Simulation summary

We ran r2SCAN meta-GGA on Li₃Sc₅Ga₃H₅ (Imm2) and found that its magnetization M is 0.00 μB per atom.